BaFeF6 (space group R-3m)
functional: r2SCAN+U
colour CIELAB (L*): 35
colour CIELAB (a*): 0.00
colour CIELAB (b*): 9
colour CIELAB (C*): 9

Ca2 Cu1 Pt1 (space group P2$_{1}$/m, no. 11)
functional: r2SCAN
colour CIELAB (L*): 77
colour CIELAB (a*): -2
colour CIELAB (b*): 5
colour CIELAB (C*): 6

Cu1 Hf1 Sn1 (space group P6$_{3}$mc, no. 186)
functional: r2SCAN
colour CIELAB (L*): 74
colour CIELAB (a*): 3
colour CIELAB (b*): -1
colour CIELAB (C*): 4

Pt2 Sb1 Sn1 (space group Pmma, no. 51)
functional: r2SCAN
colour CIELAB (L*): 84
colour CIELAB (a*): -2
colour CIELAB (b*): 8
colour CIELAB (C*): 8

Sb5 Sc6 Se1 (space group C2/m, no. 12)
functional: r2SCAN
colour CIELAB (L*): 71
colour CIELAB (a*): 1
colour CIELAB (b*): 0.00
colour CIELAB (C*): 1

Cu3Sn (space group I4/mmm)
functional: r2SCAN
colour CIELAB (L*): 84
colour CIELAB (a*): 3
colour CIELAB (b*): 2
colour CIELAB (C*): 4

Ga5 Mg4 Zn2 (space group P2/m, no. 10)
functional: r2SCAN
colour CIELAB (L*): 94
colour CIELAB (a*): 0.00
colour CIELAB (b*): 4
colour CIELAB (C*): 4

B2 Mn3 Y1 (space group P6/mmm, no. 191)
functional: r2SCAN
colour CIELAB (L*): 75
colour CIELAB (a*): 0.00
colour CIELAB (b*): 1
colour CIELAB (C*): 1